formula	space group	method	VRH shear modulus G [GPa]	aggregate Young's modulus Y (VRH) [GPa]	Poisson's ratio (Voigt–Reuss–Hill average)	aggregate compressional wave velocity V_P [km s⁻¹]	aggregate shear-wave velocity V_S [km s⁻¹]	Debye temperature Θ_D from the average sound velocity [K]
Y₄CoCuS₂ (yttrium cobalt copper sulfide)	Amm2, No. 38	SevenNet-0 (machine-learned potential)	25.49	69.10	0.355	4.622	2.190	265.1
Mo3Ni5	Pmm2	PET-OMat-S (machine-learned potential)	66.24	180.2	0.360	5.638	2.634	379.1